Simulation summary

| compound | symmetry | case | theory | plasma energy of the free electrons [eV] |
|---|---|---|---|---|
| BaLaAg2O4 | #123 | - | r²SCAN, from the optical spectrum | 3.62 |
| Mg2Ti5N7 | #12 | - | r²SCAN, from the optical spectrum | 3.91 |
| SmAl2C2 | #194 | - | r²SCAN, from the optical spectrum | 1.58 |
| Sc5HfTi2N8 | #10 | - | r²SCAN, from the optical spectrum | 4.56 |
| Sc4PdAu5 | P4/mmm | - | r²SCAN, from the optical spectrum | 4.39 |
| Sm3Cu2O6 | I4/mmm | - | r²SCAN, from the optical spectrum | 2.92 |
| MgTi2O4 | #160 | wavelength: 633, thickness: 10 | r²SCAN, from the optical spectrum | 0.93 |
| Sn4As3 | R-3m | - | r²SCAN, from the optical spectrum | 4.98 |
| K4NbO4 | #114 | wavelength: 633, thickness: 10 | r²SCAN, from the optical spectrum | 1.98 |
| Li8Cu16GaSi7 | Fm-3m | - | r²SCAN, from the optical spectrum | 6.95 |
| LiZr3N4 | #221 | - | r²SCAN, from the optical spectrum | 5.06 |
| LiCoGa2 | #225 | - | r²SCAN+rVV10, from the optical spectrum | 5.54 |
| K2In2BiSb | #129 | - | r²SCAN+rVV10, from the optical spectrum | 4.06 |
| Tm3S4 | #47 | - | r²SCAN+rVV10, from the optical spectrum | 3.60 |
| Li15Mg9Pd11AgSn12 | #156 | wavelength: 633, thickness: 10 | r²SCAN+rVV10, from the optical spectrum | 5.87 |
| rock-salt YTe | #225 | wavelength: 633, thickness: 10 | PBEsol, from the optical spectrum | 5.85 |
| AgCuHgGaS4 | #82 | wavelength: 1064, thickness: 10 | r²SCAN, from the optical spectrum | 2.54 |
| TiMoRe2 | #225 | - | r²SCAN, from the optical spectrum | 3.93 |
| Ga8Sn2O15 | #15 | wavelength: 633, thickness: 10 | r²SCAN, from the optical spectrum | 2.00 |
| Ca6Ta7N14 | #176 | - | r²SCAN, from the optical spectrum | 1.75 |
| Ti3Ta3N7 | #146 | - | r²SCAN, from the optical spectrum | 2.11 |
| Ag4Br | #63 | - | r²SCAN, from the optical spectrum | 4.14 |
| Mg2Hg | #129 | - | r²SCAN, from the optical spectrum | 7.48 |
| Au10Ga2Al33N35 | #156 | - | r²SCAN, from the optical spectrum | 2.70 |
| SnBi3Sb6 | R3m | wavelength: 633, thickness: 10 | r²SCAN+rVV10, from the optical spectrum | 3.14 |
| CaRhSn2 | #63 | - | r²SCAN, from the optical spectrum | 4.22 |
| MgHf2ZrN4 | #123 | - | r²SCAN, from the optical spectrum | 6.57 |
| Pd2PtHgIn2 | #26 | - | r²SCAN, from the optical spectrum | 6.30 |
| In6SnS8 | #225 | - | r²SCAN+rVV10, from the optical spectrum | 5.05 |
| Sn4S5 | I4/m | - | r²SCAN+rVV10, from the optical spectrum | 3.73 |
| Zr2TiS3Br3 | Pmmn | wavelength: 633, thickness: 10 | r²SCAN+rVV10, from the optical spectrum | 2.89 |
| Tb3PSe2 | #71 | - | r²SCAN, from the optical spectrum | 4.92 |